Task: estimate the r²SCAN+rVV10 result for CuMg₂InSe₄ (space group I4̄2m).
Answer: formation energy per atom -0.97 eV atom⁻¹

Q: What does hybrid DFT (HSE06) give for In₃SnO₆ (space group R3̄)?
A: The formation energy per atom is -1.48 eV atom⁻¹.

Task: estimate the SCAN result for CaAl₂O₄ (space group P2₁/c).
Answer: formation energy per atom -3.36 eV atom⁻¹
As measured, it has a formation enthalpy of -2326.3 kJ/mol (298.15 K).

Task: estimate the r²SCAN+U result for Ca₁₆Cr₁₅TeO₄₈ (space group P1̄).
Answer: formation energy per atom -2.62 eV atom⁻¹

Task: estimate the DFT (r2SCAN) result for CdMn₃₁N₃₂ (space group I4/mmm).
Answer: formation energy per atom -0.54 eV atom⁻¹

Q: What does r²SCAN+rVV10 give for SmInS₃ (space group Pnma)?
A: The formation energy per atom is -1.56 eV atom⁻¹.

Q: What does r²SCAN+U+rVV10 give for MnGe2I6 (space group P-31m)?
A: The formation energy per atom is -0.49 eV atom⁻¹.

Q: What does HSE06+D3 give for CuSbS₃ (space group R3̄)?
A: The formation energy per atom is -0.22 eV atom⁻¹.

Task: estimate the DFT (r2SCAN) result for Nb₄NiSn₂ (space group I4/mcm).
Answer: formation energy per atom -0.14 eV atom⁻¹

Task: estimate the DFT (r2SCAN) result for YPdCu (space group Pmma).
Answer: formation energy per atom -0.55 eV atom⁻¹

Q: What does r²SCANh give for Zn₁₅BeO₁₆ (space group Cm)?
A: The formation energy per atom is -1.74 eV atom⁻¹.

Q: What does r²SCAN+rVV10 give for Y₂Ag₂Zn (space group Immm)?
A: The formation energy per atom is -0.27 eV atom⁻¹.

Task: estimate the DFT (r2SCAN) result for Li5PtZn2 (space group Pbam).
Answer: formation energy per atom -0.32 eV atom⁻¹

Q: What does r²SCAN+rVV10 give for monoclinic HfO₂ (space group P2₁/c) (ISPIN = 1)?
A: The formation energy per atom is -3.86 eV atom⁻¹.
Experiment gives HfO2 (monoclinic, P21/c) a formation enthalpy of -1113 kJ/mol (298 K).

Q: What does DFT (r2SCAN) give for Ni₂GaAs (space group P2₁/c)?
A: The formation energy per atom is -0.33 eV atom⁻¹.

Task: estimate the hybrid DFT (HSE06) result for Sr8InAl11O24Se2 (space group P-4).
Answer: formation energy per atom -2.99 eV atom⁻¹

Q: What does DFT (r2SCAN) give for Pb₈Zr₅Ti₃O₂₄ (space group Pm)?
A: The formation energy per atom is -2.63 eV atom⁻¹.

Task: estimate the DFT-PBEsol result for YZrGa (space group I4/mmm).
Answer: formation energy per atom -0.49 eV atom⁻¹

Q: What does HSE06+D3 give for Ag₂BeSnS₄ (space group I4̄)?
A: The formation energy per atom is -0.54 eV atom⁻¹.

Q: What does r²SCAN+rVV10 give for Cu₂MgSiTe₃S (space group Cm)?
A: The formation energy per atom is -0.42 eV atom⁻¹.

Q: What does DFT (r2SCAN) give for Cu₃In₂GaSe₆ (space group C2)?
A: The formation energy per atom is -0.56 eV atom⁻¹.

Task: estimate the DFT (r2SCAN) result for Mg2TaIr3 (space group Cmmm).
Answer: formation energy per atom -0.65 eV atom⁻¹

Task: estimate the r²SCAN+rVV10 result for ordered Mg₀.₅Hg₀.₅O (space group R3̄m).
Answer: formation energy per atom -1.58 eV atom⁻¹

Q: What does DFT (r2SCAN) give for Sm5Tl4 (space group P63/mcm)?
A: The formation energy per atom is -0.49 eV atom⁻¹.

Q: What does r²SCAN+U give for V₂B₂O₅ (space group P1̄)?
A: The formation energy per atom is -2.45 eV atom⁻¹.

Q: What does DFT (r2SCAN) give for Hf15WO32 (space group P1)?
A: The formation energy per atom is -3.65 eV atom⁻¹.

Q: What does r²SCAN+rVV10 give for CaPtIn (space group Pnma)?
A: The formation energy per atom is -0.92 eV atom⁻¹.

Q: What does DFT (r2SCAN) give for CoRu (space group Pmma)?
A: The formation energy per atom is 0.18 eV atom⁻¹.

Q: What does DFT (r2SCAN) give for Tl₂Ca₃Cl₈ (space group R3̄m)?
A: The formation energy per atom is -2.25 eV atom⁻¹.

Q: What does DFT (r2SCAN) give for ordered Sr₀.₅Ca₀.₅Zn (space group Pmc2₁)?
A: The formation energy per atom is -0.22 eV atom⁻¹.

Task: estimate the DFT (r2SCAN) result for Mo₃FeB₃ (space group Cmcm).
Answer: formation energy per atom -0.44 eV atom⁻¹

Task: estimate the r²SCAN+rVV10 result for ordered AlAs₀.₂₅P₀.₇₅ (space group Amm2).
Answer: formation energy per atom -0.69 eV atom⁻¹